According to rVV10, Au1 In3 Pd2 (space group P4/mmm) has a cell volume per atom of 19.6 Å^3/atom. At the PET-MAD-S 1.6 (machine-learned potential) level, In6 Sc1 Zr1 (space group P4/mmm) shows a cell volume per atom of 22.4 Å^3/atom. According to HSE, As4 Ge1 Hg2 Si1 (space group I-4) has a cell volume per atom of 24.6 Å^3/atom. According to r²SCAN, Cu3 Ni3 Sn2 (space group Fmmm) has a cell volume per atom of 13.2 Å^3/atom. At the r²SCAN level, Cd1 N2 Si1 (space group I-42d) shows a cell volume per atom of 11.8 Å^3/atom. At the PET-MAD-S 1.6 (machine-learned potential) level, Ti1 V2 (space group I4/mmm) shows a cell volume per atom of 14.7 Å^3/atom. According to LDA, Na1 Sc1 Te2 (space group P-421m) has a cell volume per atom of 27.0 Å^3/atom. According to r2SCAN+rVV10, AlB2-type NbB2 has a cell volume per atom of 9.2 Å^3/atom.